Computed values

[hybrid DFT (HSE06)] Pd₃CuAgSb in Pmma, 2/2 SL: formation enthalpy = -0.4 eV/atom
[DFT (r2SCAN)] BaPdAgBi₂ in P4/nmm: formation enthalpy = -0.6 eV/atom
[SCAN+rVV10] Ir₄GaSn₂Pb in P-6m2, 1/1 SL: formation enthalpy = -0.1 eV/atom
[DFT (LDA)] LiTaFeSn in F-43m (remark: doubtful: it includes the strain energy of another functional's geometry): formation enthalpy = -0.3 eV/atom
[hybrid DFT (HSE06)] CsRb₃Pt₂Bi₂Sb₂ in Amm2, 1/1 SL: formation enthalpy = -0.5 eV/atom
[DFT (r2SCAN)] TiTaV2Ge2 in P4mm: formation enthalpy = -0.5 eV/atom
[DFT (r2SCAN)] Ta₆AgAu in P4/mmm, 2/2 SL: formation enthalpy = 0.1 eV/atom
[DFT (PBEsol)] IrGeP in Pmn2₁: formation enthalpy = -0.5 eV/atom
[MS-PBEl] SrSb₂ in P2₁/m (remark: doubtful: it includes the strain energy of another functional's geometry): formation enthalpy = -0.7 eV/atom
[DFT (PBEsol)] LaRhPdBiAs in P4/nmm: formation enthalpy = -0.8 eV/atom
[PET-OMAD-S (machine-learned potential)] Ti6AgAu in F4132, 2 + 2 superlattice: formation enthalpy = -0.2 eV/atom
[hybrid DFT (HSE06)] Ag₂AlGaS₄ in P3m1, 1/1 SL: formation enthalpy = -0.7 eV/atom
[DFT (r2SCAN)] Yb4Bi2O in I4/mmm (remark: doubtful: it includes the strain energy of another functional's geometry): formation enthalpy = -2.0 eV/atom
[hybrid DFT (HSE06)] YAgTe₂ in P-3m1: formation enthalpy = -1.1 eV/atom
[PET-MAD-S 1.6 (machine-learned potential)] Ba₂HFI₂ in P-4m2, 1/1 SL: formation enthalpy = -2.4 eV/atom
[DFT (PBEsol)] AgAuCu₄ in Amm2, 1/1 SL: formation enthalpy = 0.0 eV/atom